First-principles data

Crystal; Symmetry; Case; Theory; Remark; Result; expt.
BaTi3Ga5; C2/m; -; r2SCAN meta-GGA; -; calculated VBM–CBM gap 0.00 eV; -
Ca7 Cl2 Cs3 F15; Cmmm; -; r2SCAN meta-GGA; -; "ρ 3.59 g/cm3; energy above the convex hull of competing phases 49 meV per atom; cohesive energy 5.01 eV/atom"; -
intermetallic GdFe3Be2; P6/mmm; double counting: fixed, bands: r2scan, kelvin: 600; r²SCAN+DMFT at 600 K with a fixed double counting; -; relative DMFT spectral weight of the magnetic ions at the poorer gap edge (taken as 0 for no gap or a gap set by a wide band) 0.00 %; -
magnesium vanadium oxide Mg3V2O5; P2_1/m; -; r²SCAN+U; -; volume per atom 9.6 A^3/atom; -
Ca2SnS4; Cm; -; DD-r²SCANH with spin-orbit coupling; -; calculated VBM–CBM gap 1.93 eV; Ca2SnS4 (orthorhombic): band gap 2.32 eV
Li4 O3; P6_3mc; -; r2SCAN meta-GGA; -; volume per atom 8.3 A^3/atom; -
C1 O6 Zr2; P-1; -; r²SCAN+rVV10; -; formation energy from the elements -2.95 eV/atom; -
sodium barium strontium silicide Na2Ba5Sr10Si32; P1; -; r2SCAN meta-GGA; -; volume per atom 26.7 A^3/atom; -
PdRu2O4; Ima2; -; r2SCAN meta-GGA; -; volume per atom 11.3 A^3/atom; -
titanium ruthenium silicide Ti2Ru2Si; R-3m; -; r2SCAN meta-GGA; -; "ρ 7.73 g/cm3; energy above the convex hull of competing phases 148 meV per atom; cohesive energy 6.07 eV/atom; Fermi-level density of states 0.49 per eV per atom"; -
iron molybdenum oxide Fe2Mo2O9; Cmc2_1; -; r²SCAN+U; -; volume per atom 14.5 A^3/atom; -
Br1 O6 P2 Pm1; P2_1; -; r²SCAN+rVV10; -; volume per atom 18.1 A^3/atom; -
calcium yttrium titanium oxide CaYTi2O6; Pc; -; r²SCAN+U; -; "shear modulus of elasticity 90 GPa; Young's modulus E 232 GPa"; -
nickel thorium nitride NiTh3N2; Cmcm; (010) surface plane, no spin; r2SCAN meta-GGA; -; surface energy per unit area 1.04 J/m2; -
intermetallic Co8Ni3Pt5; P4/mmm; -; r2SCAN meta-GGA; -; volume per atom 12.4 A^3/atom; -
F1 Fe3 O4; Cmcm; -; r2SCAN meta-GGA; -; bulk modulus K 129 GPa; -
TlPd2TiO5; Pmmm; -; r2SCAN meta-GGA; the magnetic order is undecided; lowest energy among non-FM spin configurations, referenced to FM 2 meV per magnetic atom; -
lithium strontium gallium selenide Li3SrGaSe4; Pca2_1; -; r2SCAN meta-GGA; -; formation energy from the elements -1.39 eV/atom; -
zirconium tantalum boride Zr4TaB2; Pm; -; r2SCAN meta-GGA; -; calculated VBM–CBM gap 0.00 eV; -
CrTi2N4; Fd-3m; (100) surface, another cut; r2SCAN meta-GGA; -; E_vac − EF 5.36 eV; -
zirconium oxide ZrO2; Cmcm; -; HSE06 hybrid DFT; -; calculated VBM–CBM gap 4.67 eV; ZrO2 (phase not stated): band gap 5.8 eV (indirect)
vanadium tungsten oxide V6WO12; R-3; -; r2SCAN meta-GGA; -; calculated VBM–CBM gap 0.54 eV; -
intermetallic Ta9Ir2Cu; P-3c1; (10-12) surface plane; r2SCAN meta-GGA; -; E_vac − EF 4.02 eV; -
B4 N2 O3; Fdd2; -; r2SCAN meta-GGA; -; bulk modulus K 75 GPa; -